Simulation summary

r2SCAN + T-matrix and Boltzmann transport gives an interstitial Na atom in 4H-silicon carbide (4H phase, 1 × 10^20 cm^-3 of defects with charge +1, ignoring scattering by free carriers, mean over crystal directions) (remark: this method missed its lab check on dopants that give free carriers; the defect's scattering is probably a little low) a phononic thermal conductivity k<sub>ph</sub> at 200 K of 564 W m-1 K-1, a phononic thermal conductivity k<sub>ph</sub> at 400 K of 198 W m-1 K-1 and a phononic thermal conductivity k<sub>ph</sub> at 600 K of 123 W m-1 K-1.
r2SCAN+rVV10 gives the reaction Mo(CO)5* + H2 → Mo(CO)4(H2)* + CO on TiN(111), with a full layer of O in the places of the next N, and H on one O in three, carrying the product of Mo(CO)6 → Mo(CO)5* + CO (0.93 nm² cell) (remark: the precursor's own reaction is doubtful) a d(Mo–H) of the new bond in the product of 2.08 angstrom.
LAK on r2SCAN geometries gives an O atom (bonded to 3 In and 1 Ga; 3.13 Å from the defect) at an O vacancy holding one H (charge +1; as H on metal; the missing O was bonded to 3 In; nearest metals In at 2.0 Å, In at 2.2 Å, In at 2.5 Å, Ga at 3.4 Å and In at 3.4 Å) in amorphous In-Ga-O with In:Ga = 1:1 (remark: such values missed their lab check; a learned potential made the glass) a nuclear quadrupole coupling constant C_Q of ¹⁷O of -2.31 MHz.
PBEsol (partly with r2SCAN force constants) + T-matrix and Boltzmann transport predicts that a Fe-for-In substitution in indium gallium zinc oxide (R3m, #160) (ordered structure, neutral charge state, 5 unpaired electrons, defect concentration 1×10²⁰ cm⁻³) (remark: the same calculation in r2SCAN missed its lab check; leaves out scattering by the defect's spin or reorientation; the real, disordered material conducts heat much less well) has an average phonon-defect scattering rate at 0.5 THz due to the mass difference only of 0.0043 ns⁻¹, an average phonon-defect scattering rate at 1 THz due to the mass difference only of 0.065 ns⁻¹, an average phonon-defect scattering rate at 1.5 THz due to the mass difference only of 0.35 ns⁻¹, an average phonon-defect scattering rate at 2 THz due to the mass difference only of 0.81 ns⁻¹, an average phonon-defect scattering rate at 3 THz due to the mass difference only of 11 ns⁻¹ and an average phonon-defect scattering rate at 4 THz due to the mass difference only of 17 ns⁻¹.
r²SCAN predicts that gallium arsenide (F-43m, #216) (uniaxial deformation normal to the (100) planes, Poisson effect suppressed) has a strain energy at 18% tensile strain of 225.6 meV atom⁻¹, a strain energy at 21% tensile strain of 296.7 meV atom⁻¹, a strain energy at 24% tensile strain of 373.6 meV atom⁻¹, a strain energy at 27% tensile strain of 455.1 meV atom⁻¹, a strain energy at 30% tensile strain of 539.4 meV atom⁻¹ and a strain energy at 33% tensile strain of 625.2 meV atom⁻¹.
DD-PBE0 on HSE06 geometries predicts that an Al-for-Sn substitution complexed with the O vacancy in rutile tin dioxide (charge +2, spin 1/2, about Cs symmetry, nucleus: Sn with 6 O at 2.02 to 2.26 Å, 2.26 Å from the atom with the most spin) has a spin density integrated over the atom's Voronoi cell of -0.005 electrons.
ωB97M-V//r2SCAN+rVV10 gives the reaction [C2H3O2]* + Hf(MeCp)2Me(OMe) → Me* + [C2H3O2]Hf(MeCp)2(OMe) (Hf(MeCp)2Me(OMe) = methoxo(methyl)bis(methylcyclopentadienyl)hafnium) at a full inhibitor layer of acetic acid (bound by AcOH + OH* → C2H3O2* + H2O; 3.4 per nm²) on amorphous SiO<sub>2</sub> with 4.1 OH per 100 Å² of surface (in-plane cell area 1.45 nm²) (remark: not checked against measurements; one patch of a glass that a learned potential made; the slab has a lower form) a ΔE<sub>rxn</sub> (separated reactants → adsorbed products) of -1.62 eV.
RPBE//rev-vdW-DF2 predicts that loss of one I atom from adsorbed SiClI<sub>2</sub> to the surface, forming SiClI* and I*, on Si-terminated NbSi<sub>2</sub>(10-12) (remark: not checked against measurements) has an energy change of the surface reaction, each species adsorbed on its own of -0.45 eV.
HSE06 on r2SCAN geometries predicts that an O atom (bonded to 1 In and 3 Zn; 3.78 Å from the defect) at an O vacancy (charge 0; the missing O was bonded to 2 In and 1 Zn; nearest metals In at 1.7 Å, Zn at 1.8 Å, In at 1.9 Å, In at 3.3 Å and Zn at 3.3 Å) in amorphous 3:1:1 indium-gallium-zinc oxide (remark: such values missed their lab check; a learned potential made the glass; it may ionize in a larger cell; includes a lasting rearrangement of the glass; the sign means little, as η is near 1) has a nuclear quadrupole coupling constant C_Q of ¹⁷O of 2.61 MHz.
LAK on r2SCAN geometries gives GaN:Sn (P6₃mc) with [Sn] = 6.1×10²⁰ cm⁻³ (1.39% of Ga sites) (periodically doped with neutral impurities, r2SCAN cell parameters from before doping, excluding SOC) (remark: not checked against measurements) an rms electron–impurity matrix element times supercell volume at momentum transfer 0.40 Å⁻¹, 0.65 eV from the band edge of 180 eV Å³.
HSE06 on r2SCAN geometries predicts that a Zn atom (bonded to 4 O; 2.58 Å from the defect) at interstitial H (charge -1; as a hydroxyl; nearest metals Zn at 2.4 Å, Zn at 2.4 Å, Zn at 2.6 Å, Zn at 2.8 Å and Zn at 2.9 Å) in amorphous In-Zn-O with In:Zn = 1:5 (remark: such values missed their lab check; a learned potential made the glass; it may ionize in a larger cell; metals trap two of the electrons, and in HSE06 such forms are almost never as stable as charge +1; includes a lasting rearrangement of the glass) has a C_Q(⁶⁷Zn) of 25.3 MHz.
transition-state theory on RPBE//r2SCAN+rVV10 gives the etch step Cl(g) → Cl (on the site's own Si), with the surface's Si-Si and Si-Si (the named bond) parted (the first reaction of Cl• near the Si-Si back bond of (*Si)2SiCl2; once the site has reacted with 1 Cl2) on Si(111), with one Cl on each top Si atom (1.15 nm² cell) (remark: r2SCAN+rVV10 missed its lab check on barriers; an adsorbed atom starts beneath the surface; another bond may react more easily; includes the strain of a crowded layer; semilocal DFT tends to lower or remove radicals' barriers; without the halogen atom's spin-orbit coupling) a log10 of the reaction rate per free site (s⁻¹) from the gas at 1 Torr and 25 °C of -1.7, a log10 of the reaction rate per free site (s⁻¹) from the gas at 1 Torr and 250 °C of 0.8 and a log10 of the reaction rate per free site (s⁻¹) from the gas at 1 Torr and 600 °C of 2.2.
transition-state theory on optB88-vdW//r2SCAN+rVV10 predicts that the reaction HfCp(NMe2)3 → C11H22HfN3* + H* (by C-H scission; HfCp(NMe2)3 = (cyclopentadienyl)tris(dimethylamido)hafnium) at a full inhibitor layer of 3-hexyne (bound by hexyne → C6H9* + ½ H2; 3.2 per nm²), less one molecule per cell, on Ru(0001) (clean surface) (1.57 nm² supercell, gas pressure 10 Pa) (remark: not checked against measurements; with estimated vibrations) has an E<sub>a</sub>(from adsorbed state, 250 °C) in the Arrhenius rate law of 1.01 eV, a log10 of the first-order rate constant for reaction of the adsorbed species, in s⁻¹, at 250 °C of -1.4, a lg(k<sub>rev</sub>/s⁻¹), T = 250 °C of 9.4 and a log10 γ (γ = reaction probability per collision) at 250 °C of -12.6.
PBEsol on HSE06 geometries gives the Al vacancy complexed with an interstitial H atom in w-aluminum nitride (charge 0, spin 1, about Cs symmetry, nucleus: Al with 4 N at 1.83 to 1.92 Å, 3.15 Å from the atom with the most spin, mean of 2 alike) a ²⁷Al nuclear quadrupole coupling constant (NQCC) of -5.51 MHz and a spin density integrated over the atom's Voronoi cell of 0.001 electrons.
harmonic transition-state theory on r2SCAN+rVV10//rev-vdW-DF2 gives SiHCl<sub>3</sub>(a) → SiHCl<sub>2</sub>(a) + Cl(a) on the W(110) facet (remark: the same calculation in rev-vdW-DF2 missed its lab check on barriers; it probably has a faster way to split; the saddle is mainly another motion than the bond's breaking) a log10 k<sub>fwd</sub> (s⁻¹) at 200 °C of 11.5, a log10 k<sub>fwd</sub> (s⁻¹) at 300 °C of 11.7, a log10 k<sub>fwd</sub> (s⁻¹) at 400 °C of 11.8, a log₁₀(k_−1/s⁻¹), reverse step, per site with θ = 1 for each reacting adsorbate, T = 300 °C of -14.7 and a reactive sticking coefficient at 300 °C (log10) of 0.0.
LC-ωPBE-D3(BJ)/SMD//B3LYP-D4 gives the reaction H<sub>2</sub>O + Ge(OH)<sub>3</sub>(SnH<sub>3</sub>) → Ge(OH)<sub>4</sub> + SnH<sub>4</sub> in aqueous solution (purely implicit solvation in pure water, undissociated molecules at 1 M) (remark: checked against only a few measurements) a ΔG<sub>rxn</sub> at 25 °C of 2.1 kJ mol⁻¹.